At the DFT (r2SCAN) level, C on Ge's site next to interstitial F in diamond-cubic Ge [Fd-3m] (at the measured lattice, charge -1) (remark: such values missed their lab check; one k-point can split like atoms by about 0.3 eV) shows an initial-state Ge 2p binding-energy shift from the perfect crystal (one atom 4.3 Å from the defect's centre) of -0.26 eV and an initial-state Ge 2p binding-energy shift from the perfect crystal (mean over 2 atoms 4.9 Å from the defect's centre) of -0.12 eV.
According to DFT (r2SCAN), a substitutional nitrogen impurity at the silicon site in zinc-blende Si₀.₅Ge₀.₅ (an ordered alloy, charge +1) (remark: such values missed their lab check; one k-point can split like atoms by about 0.3 eV) has an initial-state Ge 2p binding-energy shift from the perfect crystal (mean over 4 atoms 2.1 Å from the defect's centre) of 1.19 eV.
According to DFT (r2SCAN), a substitutional fluorine impurity at the oxygen site complexed with a missing oxygen atom in rutile GeO₂ [P4₂/mnm, no. 136] (charge +1) (remark: such values missed their lab check) has an initial-state Ge 2p binding-energy shift from the perfect crystal (mean over 2 atoms 1.4 Å from the defect's centre) of 0.49 eV, an initial-state O 1s binding-energy shift from the perfect crystal (mean over 3 atoms 2.4 Å from the defect's centre) of 0.41 eV, an initial-state Ge 2p binding-energy shift from the perfect crystal (one atom 3.2 Å from the defect's centre) of 0.34 eV, an initial-state Ge 2p binding-energy shift from the perfect crystal (one atom 3.4 Å from the defect's centre) of 0.63 eV, an initial-state O 1s binding-energy shift from the perfect crystal (mean over 4 atoms 3.6 Å from the defect's centre) of 0.26 eV and an initial-state O 1s binding-energy shift from the perfect crystal (mean over 4 atoms 3.7 Å from the defect's centre) of 0.61 eV.